Within r2SCAN+rVV10, Sn2NaRbBr6 (space group R3) is found to have a theoretical VBM–CBM gap of 1.93 eV.
Within HSE, Ta2PbLi2O7 (space group I4/mmm) is found to have a theoretical VBM–CBM gap of 3.51 eV.
Ce3(BO3)2Cl3 (space group P63/m) was studied in HSE, where its theoretical VBM–CBM gap equals 4.54 eV.
Within HSE, MgBiNaCl6 (space group P-31c) is found to have a theoretical VBM–CBM gap of 4.85 eV.
Within r²SCAN, Zn8Cu4Y (space group I4/mmm) is found to have a theoretical VBM–CBM gap of 0.00 eV.
TlLiSe2 (space group I-42d) was studied in HSE, where its theoretical VBM–CBM gap equals 1.67 eV.
C2H4N4O2S2 (space group P21/c) was studied in HSE, where its theoretical VBM–CBM gap equals 4.25 eV.
Within r²SCAN, RhAl6Si2 (space group P-62m) is found to have a theoretical VBM–CBM gap of 0.00 eV.
In7Sr11 (space group Fm-3m) was studied in r²SCAN, where its theoretical VBM–CBM gap equals 0.00 eV.
C8H14Br2N2O2 (space group P21/c) was studied in HSE, where its theoretical VBM–CBM gap equals 5.57 eV.
Within HSE, Cs4KI5 (space group I4/mmm) is found to have a theoretical VBM–CBM gap of 4.89 eV.
Within HSE, VCaKCl6 (space group P-31c) is found to have a theoretical VBM–CBM gap of 3.02 eV.
Within HSE, Ir2Ba5O9 (space group P321) is found to have a theoretical VBM–CBM gap of 1.48 eV.
C11H14Ag2I3NS2 (space group P-1) was studied in r2SCAN+rVV10, where its theoretical VBM–CBM gap equals 2.27 eV.
ScIrPtZn (space group Pmmm) was studied in r²SCAN, where its theoretical VBM–CBM gap equals 0.00 eV.
Within HSE, Gd4SiCl6 (space group Pbam) is found to have a theoretical VBM–CBM gap of 0.00 eV.